Calculated properties

Within LDA, La,Sc-codoped polar orthorhombic (Pca2_1) Hf₀.₅Zr₀.₅O₂ with La on 3.12% and Sc on 3.12% of the cation sites and compensating vacancies on 1.56% of the O sites (cell relaxed to zero stress, single Hf₁₅Zr₁₅LaScO₆₃ SQS, lowest-energy polarization inversion path found with no imposed uniformity, 32 f.u.) (remark: not checked against measurements) is found to have an energy barrier to polarisation reversal, ΔE_b of 32.7 meV per formula unit. Within r²SCAN + Boltzmann transport with a constant relaxation time, La₂Al₃Ge₄ (Cmce) (r²SCAN geometry, a < c < b setting) (remark: this method missed its lab check on Hall coefficients for a constant mean free path; the mean Hall coefficient's sign depends on the scattering that is assumed; so anisotropic that a polycrystal's value can lie far from the mean) is found to have an initial slope dρ_H/dB of the ordinary Hall resistivity for B ∥ a at 295 K (negative if electron-like) of -2.33 ×10⁻¹⁰ m³/C, an ordinary Hall coefficient R_0 at 295 K in a weak field parallel to b (negative for electron-like carriers) of 5.28 ×10⁻¹⁰ m³/C, a 295 K low-field ordinary Hall coefficient (B along c, electrons negative, holes positive) of -2.52 ×10⁻¹⁰ m³/C and a direction-averaged ordinary low-field Hall coefficient R_H at 295 K (negative for electrons) of 0.145 ×10⁻¹⁰ m³/C. Within r2SCAN, the C11b MoSi₂ (211) twin boundary is found to have a largest cavity radius, center to nearest nucleus of 2.23 angstrom. Ru(dmbd)(CO)3 adsorbed on Ru(0001) precovered with 3.8 NH per nm² (1.59 nm² cell, dmbd: 2,3-dimethylbutadiene) was studied in rev-vdW-DF2, where its q_ads (Bader) equals -1.18 e, its change in work function due to adsorption equals 0.03 eV and its ω_max of the adsorbate (harmonic) equals 3126 cm-1. Within r²SCAN molecular dynamics, one impact of a neutral 14 eV Ar atom on (0001) surface of graphite (θ_i = 45° from the normal, impact parameters b_1 = 1.26 Å and b_2 = 0.43 Å (both top-layer C), T_s = 0 K, depth = 0 at the topmost host atom, negative above) (remark: one trajectory, not a mean) is found to have a potential energy change at 46.8 fs of 4.89 eV, a potential energy change at 59.1 fs of 4.81 eV, a potential energy change at 71.3 fs of 4.37 eV, a potential energy change at 83.3 fs of 4.20 eV, a potential energy change at 95.3 fs of 3.86 eV and a potential energy change at 107.3 fs of 4.58 eV. Within r²SCAN+rVV10, B2H6 adsorbed on amorphous Si3N4 with 4.3 NH2 and 4.3 NH per nm² (coverage 0.86 per nm², intact) (remark: not checked against measurements; one small patch, and a learned potential made the glass; the surface is metastable, as it has a lower form; at best metastable, as a reacted form is lower in r2SCAN+rVV10) is found to have a binding energy to the surface (negative if bound) of -0.39 eV. The reaction Ru(EtCp)2 → Ru(EtCp)* + EtCp* (Ru(EtCp)2 = bis(ethylcyclopentadienyl)ruthenium) on a-HfO₂ (6.7 OH/nm²) (1.19 nm² supercell) was studied in r²SCAN+rVV10 (remark: this method missed its lab check on barriers; crowded by its periodic images; one patch of a glass that a learned potential made; the saddle may be that of another motion), where its energy barrier with respect to the adsorbed state equals 3.12 eV. Within LAK on r²SCAN geometries, a Ga atom (neighbours O at 1.90, 1.91 and 2.01 Å; nearest metal Ga at 2.71 Å; 3.34 Å from the defect) with the most spin in its sphere at an O vacancy (charge +1; the missing O was bonded to 2 Ga and 1 Zn; nearest metals Ga at 1.1 Å, Zn at 2.1 Å, Ga at 2.8 Å, Ga at 3.0 Å and Ga at 3.2 Å) in InGaZnO₄ in the amorphous phase (remark: a learned potential made the glass; this form is never the stable one in HSE06) is found to have an atomic s spin population ρ_s in the PAW sphere of 0.234 electrons, a spin-up minus spin-down p occupancy of the atom's PAW sphere of 0.128 electrons and a d spin density integrated over the atom's PAW sphere of -0.008 electrons. Within LDA, tetragonal (P42/nmc) ZrO₂ co-doped with 6.25 at.% La and 6.25 at.% Nb (cation basis) (epitaxially strained to the (001) plane of the polar phase at 0% biaxial strain, in its own lowest-energy orientation, single Zr₂₈La₂Nb₂O₆₄ SQS) (remark: not checked against measurements) is found to have a calculated band gap (counting any defect levels) of 3.26 eV. Within rev-vdW-DF2, IrI₃ on the mixed aluminum/iridium-terminated IrAl (110) surface (remark: some starts fell apart, so it may be short-lived) is found to have a nearest surface Al distance from adsorbate Ir of 2.38 angstrom, a shortest bond from adsorbate Ir to surface Ir of 2.92 angstrom, a nearest surface Ir distance from adsorbate I of 2.75 angstrom, a nearest surface Al distance from adsorbate I of 3.05 angstrom and a largest Ir-I bond length inside the adsorbate of 2.87 angstrom. acetylacetone (enol) adsorbed on amorphous SiO2 with 4.1 Si-CH3 per nm² (adsorbed without dissociation, 0.69/nm²) was studied in RPA@PBEsol//r²SCAN+rVV10 (remark: not checked against measurements; one small patch, and a learned potential made the glass; at best metastable, as a reacted form is lower in r2SCAN+rVV10), where its binding energy to the surface (negative if bound) equals -0.47 eV. nickel monoaluminide (Pm3̄m) (fully relaxed (123)[111̄] shear deformation) was studied in r2SCAN, where its ε_⊥ (normal to the slip plane) at shear strain γ = 1.4% equals -0.2 %, its ε_⊥ (normal to the slip plane) at shear strain γ = 3.5% equals -0.5 %, its ε_⊥ (normal to the slip plane) at shear strain γ = 7% equals -0.8 %, its ε_⊥ (normal to the slip plane) at shear strain γ = 10.5% equals -0.9 %, its ε_⊥ (normal to the slip plane) at shear strain γ = 14% equals -0.8 % and its ε_⊥ (normal to the slip plane) at shear strain γ = 17.5% equals -0.6 %. The etch step (*Si)GeCl3 + *Si-Cl → *Si-*Si + GeCl4(g), where the two that stay were already bonded before the step (GeCl4 leaving, with a neighbour's Cl; once the site has reacted with 2 Cl2; Ge in place of the reacting Si atom) on (2×1) Si(100) with Cl on every dimer atom, one each (1.18 nm² surface cell) was studied in HSE06-D3(BJ)//r²SCAN+rVV10 with a ωB97M-V cluster correction (remark: r2SCAN+rVV10 missed its lab check on desorption; a better way to the gas may need less; includes the strain of a crowded layer), where its energy change on desorption of the gaseous product equals 0.40 eV. The reaction OH* + AcOH → OAc* + H2O (AcOH = acetic acid) on amorphous WO3 with 4.1 OH per nm² (a model of tungsten's native oxide) (1.46 nm² cell, gas at 10 Pa) was studied in transition-state theory on ωB97M-V//r²SCAN+rVV10 (remark: r2SCAN+rVV10 missed its lab check on sticking probabilities; from a constrained structure, not a true saddle; one patch of a glass that a learned potential made; with estimated vibrations), where its Arrhenius E_a of the reaction from the adsorbed state at 250 °C equals 1.27 eV, its log10 of the surface reaction rate constant relative to the adsorbed state, k in s⁻¹, T = 250 °C equals 1.8 and its base-10 logarithm of the reactive sticking coefficient, 250 °C equals -6.4. The complex formed by the O vacancy and an Al dopant on a Zr site (VO–AlZr) in m-zirconium oxide (ground-state structure at each charge state q) was studied in DD-r²SCAN (remark: not checked against measurements), where its relaxation volume ΔV_rel of the -1 charge state, Fermi energy at the valence band edge equals -3.4 Å³, its relaxation volume in charge state -1 with the Fermi level at the conduction band minimum equals -3.7 Å³, its change in formation energy per unit tensile biaxial strain in the (001) plane for charge state -1 with the Fermi level at the valence band maximum equals 121 meV/% and its dE_f/dε (uniaxial stress ∥ [100], tensile ε > 0, q = -1, E_F = E_VBM) equals -28 meV/%. aqueous-phase Hf–O bond scission via O-attack of NH₂OH on the HfO₂ model cluster Hf(OH)₃-OHf(OH)₃ (microsolvated by 3 extra waters, 1 mol/L etchant, metal binds the entering ligand first) was studied in ωB97M-V/SMD//B3LYP-D4 (remark: this method missed its lab check; the metal has fewer neighbors than in many solids, so may react far more easily than its film; the metal may hold too few waters; ωB97M-V's barriers on metals are below measured ones; forms with a further bridge, which can be much lower, were left out), where its gas-phase electronic energy term in the Gibbs free energy barrier ΔG‡ at 25 °C equals 80.5 kJ mol⁻¹, its solvation part of ΔG_act (continuum model, T = 25 °C) equals -0.3 kJ mol⁻¹, its contribution of the zero-point energy change to the free energy of activation at 25 °C equals 0.1 kJ mol⁻¹, its thermal enthalpy term in the activation free energy at 25 °C equals -1.3 kJ mol⁻¹ and its −TΔ‡S (25 °C) equals -1.3 kJ mol⁻¹. Within r2SCAN, an In atom (neighbours O at 2.04, 2.16 and 2.16 Å; nearest metal Ga at 2.88 Å; 1.89 Å from the defect) with the most spin in its sphere at an O vacancy (charge +1; the missing O was bonded to 1 In, 1 Ga and 1 Zn; nearest metals In at 1.9 Å, Zn at 2.0 Å, Ga at 2.6 Å, Ga at 3.7 Å and Ga at 3.9 Å) in amorphous In-Ga-Zn oxide (In:Ga:Zn = 1:2:1) (remark: not checked against measurements; a learned potential made the glass; this method's Ga and In couplings were 30 to 70% too small in two measured radicals; the isotropic part lacks core polarization; this form is never the stable one in HSE06) is found to have a ¹¹⁵In Fermi contact hyperfine coupling of 5652 MHz, a principal hyperfine parameter A_ii of ¹¹⁵In (smallest in magnitude) of 5546 MHz, a ¹¹⁵In hyperfine interaction along the principal axis of second-strongest coupling of 5547 MHz and an A_max(¹¹⁵In) (hyperfine principal value of largest magnitude) of 5864 MHz. Within ωB97M-V/SMD//B3LYP-D4 with 12 explicit outer waters, the aqueous half-reaction [Cu(NCS)(H2O)5]⁺ + e⁻ ⇌ [Cu(NCS)(H2O)3] + 2 H2O (ligand, in any protonation state: thiocyanate) (remark: the method's mean absolute error on like measurements is 0.19 V) is found to have a standard-state reduction potential referenced to SHE of 0.31 V. the gas-phase reaction CoCp2 + Si(OH)4 → Co(OSi(OH)3)Cp + CpH (second reactant: a molecular model of a silanol, in a model with no Si-H; surface modeled: silica) was studied in transition-state theory with Eckart tunneling on ωB97M-V//ωB97X-D3(BJ) (remark: not checked against measurements; needs a change of spin, so may be far slower), where its lg(k/cm³ molecule⁻¹ s⁻¹) for reaction on the quartet spin surface at 100 °C and p → ∞ equals -21.2, its lg(k/cm³ molecule⁻¹ s⁻¹) for reaction on the quartet spin surface at 200 °C and p → ∞ equals -19.7, its lg(k/cm³ molecule⁻¹ s⁻¹) for reaction on the quartet spin surface at 300 °C and p → ∞ equals -18.7 and its lg(k/cm³ molecule⁻¹ s⁻¹) for reaction on the quartet spin surface at 400 °C and p → ∞ equals -18.0. Within r²SCAN+rVV10, the reaction Si-O + HCl → Si-Cl + H-O of one molecule with one Si-O bond in SiO₂ glass with six Si atoms per OH group (represented by Si₃₆O₇₅H₆) (for cleavage of one 1.64 Å bond selected for a low transition-state energy, where the attacked Si has 4 O neighbors and the departing O has 2 Si neighbors, with an Si–O–Si angle of 125°) (remark: this method missed its lab check on reaction energies; the glass is a bond-switching model) is found to have a Gibbs free energy of reaction at 25 °C with each gas at 1 bar of 0.74 eV, a Gibbs free energy of reaction at 400 °C with each gas at 1 bar of 1.31 eV and a Gibbs free energy of reaction at 900 °C with each gas at 1 bar of 2.03 eV. the gas-phase reaction CH3NHCH2CH2N(CH3)CH3 → CH3NHCHCH2 + HN(CH3)2 was studied in transition-state theory on r²SCAN-D4//PBE0-D3(BJ) with Lindemann falloff (remark: the same calculation in ωB97M-V missed its lab check on main-group rates), where its log10 of the rate constant in s⁻¹ at 300 °C in 100 Pa of N₂ equals -10.0. Within rev-vdW-DF2, C2H4 adsorbed on Si-terminated ZrSi2(021) (axes c < a < b) is found to have a nearest surface Si distance from adsorbate C of 1.99 angstrom, a largest C-H bond length inside the adsorbate of 1.12 angstrom and a length of the C–C bond in the adsorbed state of 1.57 angstrom. The reaction C4H10N* → C4H9N + H* at a full inhibitor layer of butylamine (bound by BuNH2 → C4H10N* + ½ H2; 6.1 per nm²) on bare W(110) surface (1.48 nm² supercell) was studied in transition-state theory on r²SCAN+rVV10 (remark: this method missed its lab check on layers' densities and losses), where its k_B T² d ln k_fwd/dT at 250 °C equals 0.83 eV, its log10 A_fwd (pre-exponential in s⁻¹, T = 250 °C) equals 13.1, its log10 k_fwd (k_fwd in s⁻¹) at 250 °C equals 5.1, its log10 k_r (reverse reaction, k_r in s⁻¹) at 250 °C equals 7.4, its Arrhenius activation energy for desorption of the gaseous product at 250 °C equals 1.35 eV and its log10 of the pre-exponential of the product desorption step in s⁻¹ at 250 °C equals 20.0. Within RPBE on r²SCAN geometries, Sn migration by the vacancy mechanism in WSi2 (I4/mmm) (on Si's site, paired with a vacancy of Si) (remark: the same calculation in r2SCAN missed its lab check; may not be converged with the cell's size) is found to have an activation energy for diffusion with a frozen-in vacancy concentration of 0.33 eV. interstitial H in amorphous In-Ga-Zn oxide (In:Ga:Zn = 5:1:6) (mean over sites) was studied in r²SCAN + transition-state theory (remark: a learned potential made the glass; not checked against measurements; in r2SCAN it would probably ionise first at some sites), where its log₁₀ Γ (Γ in s⁻¹), minimum-barrier H hop between metal sites, charge -1, T = 100 °C equals 2.7, its log₁₀ Γ (Γ in s⁻¹), minimum-barrier H hop between metal sites, charge -1, T = 250 °C equals 5.7 and its log₁₀ Γ (Γ in s⁻¹), minimum-barrier H hop between metal sites, charge -1, T = 400 °C equals 7.3. Within r²SCAN with semicore states, a Ga atom (bonded to 5 O at 1.83 to 2.22 Å) in a-InGaO (In:Ga = 1:1) (melt-quench model no. 2, without defects) (remark: such values missed their lab check; a learned potential made the glass) is found to have a C_Q(⁷¹Ga) of 15.9 MHz. Within optB88-vdW//r²SCAN+rVV10, the reaction BuNH2 → C4H10N* + H* (by C-H scission; BuNH2 = butylamine) on bare Cu(111) surface (0.88 nm² supercell) (remark: not checked against measurements; the product is barely a minimum) is found to have a reaction energy from the separated reactants to the adsorbed products of 0.19 eV. Within PBE0-D3(BJ)//ωB97X-D3(BJ), gaseous In(O)H (name: hydridooxoindium) (remark: not checked against measurements) is found to have an ionisation energy (vertical) of 9.11 eV, an IE_ad of 8.88 eV, an adiabatic electron affinity (EA_a) of 0.97 eV and a vertical electron detachment energy of the anion of 1.87 eV. A Sr dopant on a Ge site (SrGe) in zincblende Ge₀.₅Si₀.₅ was studied in HSE06, where its nearest-neighbour Sr–Si distance, charge state 0 equals 2.80 angstrom, its Δr(Sr) from the lattice site, q = 0 equals 1.28 angstrom, its nearest-neighbour Sr–Si distance, charge state -1 equals 2.81 angstrom, its Δr(Sr) from the lattice site, q = -1 equals 1.24 angstrom, its nearest-neighbour Sr–Si distance, charge state -2 equals 2.79 angstrom and its Δr(Sr) from the lattice site, q = -2 equals 1.21 angstrom. Within scalar-relativistic r²SCAN, an isolated pair of neutral Be and W atoms (lowest electronic state found, spin-unrestricted) is found to have a N↑ − N↓ at 1.3 Å separation of 2, a N↑ − N↓ at 1.4 Å separation of 2, a N↑ − N↓ at 1.5 Å separation of 2, a N↑ − N↓ at 1.6 Å separation of 2, a N↑ − N↓ at 1.8 Å separation of 6 and a N↑ − N↓ at 2 Å separation of 6. Within r²SCAN ΔSCF on r²SCAN+rVV10 geometries, an F atom (bonded to Al and Ru of the surface; one of 2 alike) of reacted F2 (split into 2 × F (on Al and Ru)) on RuAl(110) (clean surface) (surface coverage 1.00 nm⁻²) (remark: its lab check passed, but had no case like this; other products may be lower) is found to have a BE(F 1s) relative to the Fermi edge with single-line experimental calibration of 684.24 eV. Within r2SCAN, an O atom (bonded to 2 In and 2 Ga at 1.88 to 2.40 Å) in a-InGaO (In:Ga = 1:5) (melt-quench model no. 2, without defects) (remark: such values missed their lab check; a learned potential made the glass) is found to have a ¹⁷O C_Q of -4.09 MHz and an EFG tensor asymmetry of 0.84.